Calculated properties

PBEsol predicts that Pd₄Sc₅Si₆ (space group C2/m, monoclinic) has a density of states within about 0.4 eV of the Fermi level of 0.337 states/eV per atom. r2SCAN-L gives phosphorus substituting for arsenic (4-fold site) in NiCoLaAs₂ (space group Cmme, orthorhombic) (on 1 of 12 sublattice sites) a density of states within about 0.4 eV of the Fermi level of 0.608 states/eV per atom.